Simulation summary

| Crystal | Symmetry | System | experiment | Method | Remark | Result |
|---|---|---|---|---|---|---|
| CuNiTi | I4mm, no. 107 | (110) surface, 8.7 Å thick film | - | SevenNet-l3i5 (machine-learned potential) | - | surface energy 1.4 J m⁻² |
| KFe2As2 | I4/mmm | neutral As-on-Fe antisite, 25-atom cell, from the pure elements | - | PBEsol | - | E_f 1.3 eV |
| TiC | - | film with its surfaces parallel to the (001) planes, approx. thickness 13 Å, Hf instead of the outermost Ti | - | PBE | - | work function Φ 4.0 eV |
| AuNiSb2 | P-3m1 | - | - | PET-OMat-S (machine-learned potential) | without LO-TO splitting | top zone-centre optical mode 201 cm⁻¹ |
| Al4Ga4N2As5P | Cm, no. 8 | - | - | MACE-MPA-0 (machine-learned potential) | - | bulk modulus B0 76 GPa |
| CrTi2N3 | P-3m1, no. 164 | - | - | r²SCAN | - | density of states N(E) averaged over approximately EF ± 0.4 eV 0.362 states/eV per atom; spin polarization near the Fermi level -0.14 %; largest single-site spin moment (m_max) 2.670 μB |
| Pd2Pt3 | C2/m, no. 12 | (100) surface, 4.0 Å thick film | - | vdW-DF-C09 | doubtful: it includes the strain energy of another functional's geometry | surface energy 2.3 J m⁻² |
| ZrHf2TiO8 | P-1 | - | - | PBE | - | volumetric mass density 7.035 g/cm3; mean nearest-neighbour distance 2.030 Å; a-axis lattice constant 4.824 Å; b lattice parameter 5.761 Å; c 5.761 Å; average distance from Ti to its 6 nearest neighbors 2.004 Å |
| CoNiSi2 | P4/mmm | (110) surface, 7.8 Å film | - | PBE | - | work function Φ 4.8 eV |
| epsilon-Ag3Sn | Pmmn | - | a = 2.99, c = 4.81 Å (on the paper's own axes), density = 9.83 g/cm³ (aged filings) | PBE | - | a-axis lattice constant 4.900 Å; b lattice parameter 6.062 Å; c 5.238 Å; volumetric mass density 9.440 g/cm3; mean nearest-neighbour distance 2.982 Å; shortest nearest-neighbor distance 2.973 Å |
| zinc-blende InAs | F-43m | Ge substituting for As, 6.25% Ge | - | PBE | - | computed electronic gap between occupied and empty levels 0.000 eV |
| SnCdSb2 | - | film with its surfaces parallel to the (11-20) planes, film thickness ~7 Å, plane indexed on the ordered lattice, As replacing the outermost Sb atoms | - | PBE | - | mean nearest-neighbour distance 2.733 Å; vertical distance between the top and bottom atoms 5.020 Å; nearest-neighbour separation between a substitutional atom and the host film 2.590 Å |
| Ru2YSi2 | I4/mmm, no. 139 | point defect Zr_Y, sublattice concentration 1/5 | - | WC | - | density of states N(E) averaged over approximately EF ± 0.4 eV 0.489 states/eV per atom |
| Al3ScO6 | R3, no. 146 | - | - | r2SCAN+rVV10 | - | computed energy gap 5.8 eV |
| BiSbS3 | P21/m, no. 11 | 2D sheet, 1 monolayer | - | optB88-vdW | - | ionization potential 6.4 eV |
| ε-TaN | P-62m, no. 189 | (10-10) surface, 12.0 Å thick film | - | PBEsol | - | density of states N(E) averaged over approximately EF ± 0.2 eV 0.343 states/eV per atom |
| Ag2F | P-3m1, no. 164 | (11-20) surface, 4.3 Å thick film | - | LDA | - | work function Φ 4.8 eV |
| Li4SO | P4/mmm, no. 123 | - | - | PET-OMat-S+D3(BJ) (machine-learned potential) | doubtful: the cell and its end members may not have kept one structure | enthalpy of mixing ΔH_mix from the Fm-3m end members Li2O and Li2S 119.4 meV atom⁻¹ |
| hexagonal La2O2S | P-3m1 | (10-11) surface, 6.2 Å film | - | PBE0@PBE | - | electron affinity (EA) 0.7 eV |
| HgMgSe2 | R3m, no. 160 | (11-20) surface, 8.6 Å thick film | - | r2SCAN+D3(BJ) | - | electron affinity (EA) 4.3 eV |
| InAg3 | Cmmm, no. 65 | neutral point defect Ag_In, biaxially strained by +0.5% in the (110) plane, supercell of 32 atoms, indium-rich | - | PBE | doubtful: it includes the strain energy of another functional's geometry | E_f -0.2 eV |
| TaAlO4 | C2/m, no. 12 | (100) surface, 17.4 Å thick film | - | LDA | - | ionization potential 7.8 eV |
| ScSb3Se2Te4 | - | neutral point defect Te_Se (3-fold site) in a sheet, supercell of 20 atoms | - | PBE | - | computed max. energy gap near EF 0.812 eV; computed electronic gap between occupied and empty levels 0.812 eV |
| MgZnO2 | P3m1 | Ga substituting for Zn (site 3 of 3), 11.1% Ga | Mg0.5Zn0.5O (alloy): band gap = 4.5 eV (film, metastable solid solution) | PBEsol | - | computed max. energy gap near EF 0.937 eV; computed electronic gap between occupied and empty levels 0.000 eV |
| HgCdCs2Cl6 | Fm-3m, no. 225 | - | - | TPSS | - | average volume per atom 31 Å^3/atom |
| phenacite-type Ge3N4 | - | neutral point defect F_i, supercell of 28 atoms | - | PBE+D3(BJ) | doubtful | computed max. energy gap near EF 2.173 eV |
| ZrHf3TeS4Se3 | Cm, no. 8 | - | - | r2SCAN+D3(BJ) | doubtful | density of states N(E) averaged over approximately EF ± 0.4 eV 0.064 states/eV per atom |
| TlGaSSe | P-6m2 | Fe substituting for Ga, 1 in 8 | - | rVV10 | doubtful: the moment doesn't fit the electron count, so bands are partly filled on this k-mesh | computed electronic gap between occupied and empty levels 0.000 eV |
| Cu3Co | P4/mmm, no. 123 | - | - | MEAM (force field) | - | average volume per atom 12 Å^3/atom |
| ZnPbO2 | P4mm, no. 99 | 2D sheet, 1 monolayer | - | LDA | doubtful | ionization potential 4.4 eV |
| SnTiSrBaO6 | Pmm2, no. 25 | - | - | MACE-MPA-0 (machine-learned potential) | - | Hill-averaged shear modulus GH 78.80 GPa; modulus of elasticity (Hill average) 195.0 GPa; maximum zone-centre vibrational frequency of the computational cell 710.0 cm⁻¹; Poisson's ratio (Voigt–Reuss–Hill average) 0.237; polycrystalline longitudinal elastic wave velocity vl 6.195 km s⁻¹; S-wave velocity of the polycrystalline material 3.635 km s⁻¹ |
| Si7C | P-43m, no. 215 | point defect B_Si (next to 1 C), sublattice concentration 1/28 | - | PBE+D3(BJ) | doubtful: it includes the strain energy of another functional's geometry | substitution energy 0.8 eV |